PET-OMAD-S (machine-learned potential) run on In2Te2S (Cm) finished: average volume per atom = 32 Å³/atom
PW91 run on orthorhombic zinc monoarsenide (010) surface, 3.7 Å thin film finished: electron affinity χ = 3.7 eV
DFT (PBE) run on Cd4Mg2S3Se3 (P-3m1) (remark: doubtful) finished: DOS within ~0.4 eV of EF = 0.081 states/eV per atom
DFT (LDA) run on MnP-type palladium monosilicide (100) surface (Pnma), 11.1 Å thin film (remark: doubtful: it includes the strain energy of another functional's geometry) finished: surface energy = 2.1 J/m²
DFT (PBEsol) run on Ba2NbZrO6 (P4/mmm) finished: DOS within ~0.4 eV of EF = 0.202 states/eV per atom
Stillinger-Weber (force field) run on ordered CdSe0.75S0.25 (Cm) finished: average volume per atom = 27 Å³/atom
DFT (LDA) run on ScCl3 (R-3) finished: computed largest eigenvalue gap in the neighborhood of the Fermi level = 3.483 eV, computed gap between the highest occupied and lowest unoccupied levels = 3.483 eV
DFT (PBEsol) run on thortveitite-type cadmium diarsenate (110) surface (C2/m), 11.1 Å thin film finished: ionisation energy = 7.3 eV